[r²SCAN] BiTaO4 (space group Pnc2): ΔEf = -2.4 eV per atom
[r²SCAN] double perovskite LiLa₂RuO₆: ΔEf = -2.7 eV per atom